Compound; Space group; Case; Theory; Result
Ti2N2O; Imm2, no. 44; lattice fixed to that of Ge2N2O; DFT-PBEsol; "lowest zone-centre optic mode frequency (negative when imaginary) 152.2 cm⁻¹; ⟨ε∞⟩ 6.569; zero-frequency electronic refractive index (directional average) 2.563"
Pb2GeSiO8; Pmmm; -; SevenNet-l3i5 (machine-learned potential); lowest zone-centre optic mode frequency (negative when imaginary) 22.66 cm⁻¹